Calculated properties

| Formula | Space group | Method | Remark | Enthalpy of mixing ΔH_mix from the I-42d end members MgCdTe2 and HgCdTe2 [meV atom⁻¹] |
|---|---|---|---|---|
| ordered Mg0.25Hg0.25Cd0.5Te | I-4 | HSE | doubtful: it includes the strain energy of another functional's geometry | 2.279 |